(100) Zr2CaBaO6 surface [Imm2], 8.9 Å film | MACE-MPA-0 (machine-learned potential) | surface energy γ 1.04 J m-2
(010) Sn2Pb3S5 surface [C2/m], 11.7 Å film | PBEsol | surface energy γ 0.17 J m-2
(001) rock-salt ScSb surface [Fm-3m], 11.5 Å film | PBEsol (remark: doubtful: it includes the strain energy of another functional's geometry) | surface energy γ 0.63 J m-2
(001) bcc Fe surface, 5.6 Å film | AM05 (remark: doubtful: it includes the strain energy of another functional's geometry) | surface energy γ 3.25 J m-2; vs measured: Fe (Im-3m): mean surface energy = 1.95 J/m² (in ultra high vacuum or helium)
(11-20) CrAgSe2 surface [R3m], 3.8 Å film | PBE | surface energy γ 0.31 J m-2
(110) MoW2Si6 surface [Fmmm], 7.9 Å film | PBE | surface energy γ 2.43 J m-2
(100) SnHfO4 surface [C2/m], 15.8 Å film | PBE | surface energy γ 1.15 J m-2
(001) pyrite-type Bi2Pt surface [Pa-3], 13.4 Å film | SevenNet-0 (machine-learned potential) | surface energy γ 0.27 J m-2
(111) fcc Ag surface, 9.6 Å film | SCC-DFTB (tight binding) | surface energy γ 1.09 J m-2; vs measured: Ag (Fm-3m): mean surface energy = 1.14 J/m²
(010) Al2Pt2Co surface [Imm2], 5.6 Å film | PET-OMat-S (machine-learned potential) | surface energy γ 1.70 J m-2
(111) body-centered cubic Au surface, 8.4 Å film | EAM (force field) | surface energy γ 0.98 J m-2; vs measured: Au (fcc, Fm-3m): mean surface energy = 1.4 J/m²
(110) HP3-SiS2 surface, 10.0 Å film | PBEsol+D3(BJ) (remark: doubtful: it includes the strain energy of another functional's geometry) | surface energy γ 0.84 J m-2
In3P2As [P3m1], (11-20) surface, 4.3 Å film | PBE+D3(BJ) (remark: doubtful: it includes the strain energy of another functional's geometry) | surface energy γ 0.66 J m-2
(100) Fe2BaPAs surface [I4mm], 3.8 Å film | PBEsol (remark: doubtful) | surface energy γ 1.49 J m-2
(110) SnSeS surface [Imma], 5.3 Å film | PBEsol | surface energy γ 0.33 J m-2
MnCoNi2 [F-43m], (110) surface, 5.9 Å film | MACE-MPA-0 (machine-learned potential) | surface energy γ 1.87 J m-2
(010) Hg3Cd2ZnS3Te3 surface [Cm], 19.5 Å film | PBEsol | surface energy γ 0.22 J m-2
(10-10) CdPbSSe surface [P63mc], 3.6 Å film | r2SCAN | surface energy γ 0.29 J m-2
(11-20) Al2EuSi2 surface [P-3m1], 6.3 Å film | PBE | surface energy γ 0.98 J m-2
(100) CdAl2 surface [I4/mmm], 7.6 Å film | PBE | surface energy γ 0.67 J m-2
(010) ordered Sb2Se0.5Te2.5 surface [Cm], 4.2 Å film | MACE-MPA-0 (machine-learned potential) | surface energy γ 0.16 J m-2
(001) PdF2-type MgF2 surface, 9.9 Å film | SevenNet-l3i5 (machine-learned potential) | surface energy γ 0.70 J m-2
(100) NiFe4 surface [C2/m], 5.7 Å film | PBEsol | surface energy γ 3.19 J m-2
CdZnO2 [P3m1], (11-20) surface, 6.9 Å film | WC (remark: doubtful: it includes the strain energy of another functional's geometry) | surface energy γ 0.70 J m-2